Calculated properties

Formula, Case, Functional, Remark, Result
amorphous SiO2 with 4.1 OH per nm², "reaction O-H* + (O)2Zr(NEtMe)2* → (O)3Zr(NEtMe)* + HNEtMe (later ligand exchange; following O-H* + Zr(NEtMe)4 → O-Zr(NEtMe)3* + HNEtMe and then O-H* + O-Zr(NEtMe)3* → (O)2Zr(NEtMe)2* + HNEtMe; the grafted Zr is bonded to two O of the surface), 1.45 nm² cell", rev-vdW-DF2//r²SCAN+rVV10, not checked against measurements; may be largely strain; one patch of a glass that a learned potential made, "ΔE_rxn (to separated products) 0.33 eV; ΔE_r to the adsorbed state, before desorption -0.52 eV; desorption energy of the gas-phase product 0.85 eV"
bare CaO(100), "ligand transfer O* + Hhfac → O-H* + hfac*, which hands hfac to a top Ca atom (originally bonded to 5 O), 1.37 nm² cell", ωB97M-V//r²SCAN+rVV10, not checked against measurements, ΔE_rxn (separated reactants → product) -3.14 eV
reaction SiH3CH3* → CH3* + SiH3* on Ni/Si-terminated NiSi(111) precovered with 1.9 (EtCp) per nm², lateral cell area: 1.54 nm², optB88-vdW//rev-vdW-DF2, not checked against measurements, "reaction energy relative to isolated adsorbed species, without coadsorbate interactions -1.31 eV"
decomposition of chemisorbed or physisorbed SiClN(CH3)2 to surface-bound SiN(CH3)2 and Cl on Co/Si-terminated CoSi2(110), -, optB88-vdW//rev-vdW-DF2, not checked against measurements, "reaction energy relative to isolated adsorbed species, without coadsorbate interactions -0.20 eV"
splitting of chemisorbed AlH(CH3)2Cl into adsorbed Al(CH3)2Cl and a hydrogen adatom on Al-terminated NiAl(100), -, optB88-vdW//rev-vdW-DF2, this method puts whole depositions too far uphill; a bond is so stretched that an adsorbate may be little more than its pieces, "reaction energy relative to isolated adsorbed species, without coadsorbate interactions -0.11 eV"
the reaction SiICH3* → CH3* + SiI* on Si/Ti-terminated Ti5Si3(0001), -, optB88-vdW//rev-vdW-DF2, not checked against measurements; the program warned about an electronic state, "reaction energy relative to isolated adsorbed species, without coadsorbate interactions -0.24 eV"
reaction HI* → H* + I* on Ir(111) precovered with 1.9 (MeCp) per nm², lateral cell area: 1.61 nm², rev-vdW-DF2, not checked against measurements, "reaction energy relative to isolated adsorbed species, without coadsorbate interactions -1.74 eV"
ZrO2 in non-crystalline form, "reaction Zr-O + H2S → Zr-SH + H-O of one molecule with one Zr-O bond, lowest among the bonds of this kind examined", r²SCAN on r²SCAN+rVV10 geometries, the same calculation in r2SCAN+rVV10 missed its lab check on reaction energies; a learned potential made the glass; the search is unsure in glasses with a metal, reaction energy relative to the gas-phase molecule and the pristine glass (negative = exothermic) 0.73 eV
decomposition of chemisorbed or physisorbed CH2CHCHC to surface-bound CHCHCHC and H on Al/Ru-terminated RuAl(110), -, optB88-vdW//rev-vdW-DF2, not checked against measurements, "reaction energy relative to isolated adsorbed species, without coadsorbate interactions -0.33 eV"
the reaction Al(CH3CH(CH2)CH3)(CH3)* → Al(CH3)* + CH3CH(CH2)CH3* on Al-terminated D023-ZrAl3(110), -, RPBE//rev-vdW-DF2, this method puts whole depositions too far uphill, "reaction energy relative to isolated adsorbed species, without coadsorbate interactions -0.30 eV"
Si0.5Ge0.5(100)(2×1) with one Cl per dimer atom, "etch step (*Ge)(*Si)(*SiCl)GeCl + Cl(g) → (*Si)(*SiCl)GeCl2 + *Ge• (Cl• breaking the Ge-Ge back bond), at a site where one Ge atom starts bonded to Cl at 2.16, Si at 2.41, Si at 2.47, Ge at 2.44 Å, 1.22 nm² cell", r²SCAN+rVV10, not checked against measurements; its electronic state is in doubt; one random arrangement of the alloy; other bonds change too; without the halogen atom's spin-orbit coupling, ΔE_rxn (separated reactants → product) -1.31 eV
the reaction SiH3CH3* → SiH2CH3* + H* on Co/Si-terminated CoSi(100) precovered with 1.9 (Cp) per nm², 1.56 nm² cell, RPBE//rev-vdW-DF2, not checked against measurements; it may split as it lands, "reaction energy relative to isolated adsorbed species, without coadsorbate interactions -0.17 eV"
(110) surface of germanium with one H atop every top-layer Ge atom, "etch step (*Ge)(*GeH)2GeI + I2(g) → (*Ge)(*GeH)GeI2 + *GeHI (I2 breaking the Ge-Ge chain bond), A = 1.36 nm² per surface cell", HSE06-D3(BJ)//r²SCAN+rVV10, "not checked against measurements; a ligand bridges two atoms, which the equation doesn't show; other bonds change too", ΔE_rxn (separated reactants → product) 0.81 eV
reaction chd* → cyclo[CH2CHCHCHCHCH]* + H* on Si/Ti-terminated C54-TiSi2(131) (axes a < b < c), "chd: 1,3-cyclohexadiene", RPBE//rev-vdW-DF2, not checked against measurements, "reaction energy relative to isolated adsorbed species, without coadsorbate interactions 0.32 eV"
CH3OH* → CH2OH* + H* on Ru(10-15) precovered with 5.9 C2H5/nm², lateral cell area: 1.35 nm², r²SCAN+rVV10//rev-vdW-DF2, "not checked against measurements; the layer rearranges into a higher form than its reference, and a lower one may exist; the layer rearranges into a lower form than its reference; the layer has a lower arrangement that the search missed; the search may have missed a lower arrangement of the layer", "reaction energy relative to isolated adsorbed species, without coadsorbate interactions -0.08 eV"
Zn2SiO4 in non-crystalline form, "reaction Si-O + HCl → Si-Cl + H-O of one molecule with one Si-O bond, site-averaged over 3 representative bonds", r²SCAN+rVV10, this method missed its lab check on reaction energies; a learned potential made the glass; the search is unsure in glasses with a metal; many such bonds gave no path; at some sites the attacked bond doesn't fully break; at some sites it includes a lasting rearrangement of the glass, reaction energy relative to the gas-phase molecule and the pristine glass (negative = exothermic) 1.54 eV
bimolecular surface reaction of Al(CH3)3 and WO2Cl2 adsorbates to Al(CH3)3Cl and WO2Cl adsorbates on the (110) face of tungsten, -, rev-vdW-DF2, this method puts whole depositions too far uphill; a pose with a barely broken bond is lower; a bond is so stretched that an adsorbate may be little more than its pieces, "reaction energy relative to isolated adsorbed species, without coadsorbate interactions -0.74 eV"
LaAlO3 in non-crystalline form, "reaction La-O + HCl → La-Cl + H-O of one molecule with one La-O bond, for one 2.6 Å La–O bond giving a low product, where the attacked La has 7 O nearest neighbours and the leaving O has 4 La at 97°, 113° and 126° to the bond", r²SCAN on r²SCAN+rVV10 geometries, the same calculation in r2SCAN+rVV10 missed its lab check on reaction energies; a learned potential made the glass; other bonds change too; the search is unsure in glasses with a metal; the molecule falls apart with no barrier, reaction energy relative to the gas-phase molecule and the pristine glass (negative = exothermic) -1.22 eV
reaction of adsorbed cyclo[CCHCHCHCHCH] with adsorbed O to adsorbed cyclo[CCCHCHCHCH] and OH on Rh(100), -, rev-vdW-DF2, not checked against measurements, "reaction energy relative to isolated adsorbed species, without coadsorbate interactions -0.08 eV"
hexagonal MoSi2(10-11) surface reaction Si3H8(ad) + F(ad) → SiH3SiH2SiH2(ad) + HF(ad) (Si termination), -, rev-vdW-DF2, not checked against measurements; a bond is so stretched that an adsorbate may be little more than its pieces, "reaction energy relative to isolated adsorbed species, without coadsorbate interactions 0.21 eV"
cleavage of Si3H8* into SiH3SiH2SiH2* + H* on a NiSi2(111) slab terminated by Si and pre-covered by 1.7 PF3 per nm², lateral cell area: 1.15 nm², r²SCAN+rVV10//rev-vdW-DF2, not checked against measurements; an adsorbed state may be short-lived, "reaction energy relative to isolated adsorbed species, without coadsorbate interactions -0.94 eV"
amorphous Si3N4 with 4.3 NH2 and 4.3 NH per nm², "etch step (*N)SiF3 + HF(g) → *NH + SiF4(g) (HF breaking the last Si-N back bond, with a neighbouring group of the surface as the proton's relay; once the site has reacted with 2 HF; the site also has a dative bond to *NH2), at the Si that starts bonded to F at 1.61, F at 1.61, F at 1.63, N at 1.73 and N at 2.15 Å, whose 1.73 Å bond breaks, 1.16 nm² cell", HSE06-D3(BJ)//r²SCAN+rVV10 with a ωB97M-V cluster correction, "not checked against measurements; its edge-sharing tetrahedra may be unusually reactive; one patch of a glass that a learned potential made; one site of one small amorphous model; the surface is metastable, as it has a lower form", E_rxn (non-interacting products minus non-interacting reactants) -0.39 eV; reaction energy from separated reactants to adsorbed products -1.09 eV; desorption energy of the gas-phase product 0.70 eV
"chlorinated monoclinic HfO2(-111), with 9.2 Cl per nm²", "ligand transfer Cl* + H(Me2amd) → Me2amd* + HCl (Me2amd = N,N'-dimethylacetamidinate), which hands Me2amd to a top Hf atom (originally bonded to 4 O and 3 Cl), 1.31 nm² cell", r²SCAN+rVV10, not checked against measurements; a far lower form of the product probably exists; a surface atom is also pulled from its site; includes the strain of a crowded layer, "reaction energy from the separated reactants to the adsorbed products, before desorption 1.63 eV"
reaction Hf(CH3)(NH2)Cp2* → Hf(NH2)Cp2* + CH3* on Hf/N-terminated HfN(100), -, r²SCAN+rVV10//rev-vdW-DF2, this method puts whole depositions too far uphill, "reaction energy relative to isolated adsorbed species, without coadsorbate interactions -0.44 eV"
otherwise clean adatom-reconstructed Si(111)-2×2 surface, "reaction F* + H* → HF(g) (recombinative desorption) at an adatom and the nearest rest atom (Si-F and Si-H), lateral cell area of 1.54 nm²", r²SCAN+rVV10, not checked against measurements, energy of reaction to the separated products 2.97 eV; energy of reaction to the adsorbed products (desorption not included) 2.57 eV; desorption energy of the gaseous product 0.40 eV
β2(2×4) GaAs (001) slab with an otherwise bare surface, "reaction PH2* + H* → PH* + H2(g) (elimination from an adsorbed fragment; the group's H leaves with the other site's H) at a threefold atom at the trench's edge and the dimer atom that it bears (Ga-PH2 and As-H), lateral cell area of 2.55 nm²", HSE06-D3(BJ)//r²SCAN+rVV10, not checked against measurements; the path's product lies well above the lowest, energy of reaction to the separated products 1.67 eV; energy of reaction to the adsorbed products (desorption not included) 1.57 eV; desorption energy of the gaseous product 0.10 eV
SiBr3CH3* decomposition to SiBr3* and CH3* over the Si-terminated (210) facet of HfSi (lattice parameters ordered b < c < a), -, optB88-vdW//rev-vdW-DF2, not checked against measurements, "reaction energy relative to isolated adsorbed species, without coadsorbate interactions -0.81 eV"
"CH3CHCH2N(CH3)CH3* → CH3CHCHN(CH3)CH3* + H*, Al/Cu-terminated θ-CuAl2(101)", -, r²SCAN+rVV10//rev-vdW-DF2, not checked against measurements, "reaction energy relative to isolated adsorbed species, without coadsorbate interactions 0.37 eV"
clean In0.5Ga0.5As(110), "etch step (*AsH)(*Br)2GaBr → the surface without it + GaBr3(g) (GaBr3 leaving; once the site has reacted with 3 HBr), A = 1.46 nm² per surface cell", RPBE//r²SCAN+rVV10, not checked against measurements; the alloy is an ordered stand-in, E_rxn to the isolated products 0.44 eV
the reaction MoCl3* → MoCl2* + Cl* on Si-terminated Mo3Si(110) precovered with 17.7 Si per nm², 1.35 nm² cell, rev-vdW-DF2, this method puts whole depositions too far uphill; the surface itself rearranges; an adsorbed state may be short-lived; the search may have missed a lower arrangement of the layer, "reaction energy relative to isolated adsorbed species, without coadsorbate interactions -0.70 eV"
otherwise H-terminated diamond (111) surface, "reaction SiH2(g) → SiH2* (addition to dangling bonds; the Si atom bridges the two sites) at two neighbouring top atoms (bare C and bare C), lateral cell area of 0.88 nm²", r²SCAN+rVV10, not checked against measurements; a structure isn't fully relaxed; its electronic state is in doubt, "reaction energy ΔE, separated reactants → product -4.14 eV"
the reaction CH3OH* → CH3* + OH* on Mo(110) precovered with 1.7 PhEt per nm², "1.75 nm² cell, PhEt: ethylbenzene", RPBE//rev-vdW-DF2, not checked against measurements; the search may have missed a lower arrangement of the layer, "reaction energy relative to isolated adsorbed species, without coadsorbate interactions -1.47 eV"